First-principles data

At the DFT-HSE06 level, interstitial Ta in cubic BAs (F-43m) (charge +1) (remark: from a small supercell, whose images affect the defect strongly) shows a Ta–B interatomic distance (3 closest B neighbours) of 2.15 angstrom, a harmonic tantalum–boron stretch constant for the 3 closest boron atoms of 10.9 eV/Å², an interatomic distance r(Ta–B) to the 4th closest B atom of 2.31 angstrom, a Ta–B stretching force constant for the 4th nearest B atom of 10.4 eV/Å², a Ta–As interatomic distance (3 closest As neighbours) of 2.52 angstrom and a harmonic tantalum–arsenic stretch constant for the 3 closest arsenic atoms of 9.1 eV/Å².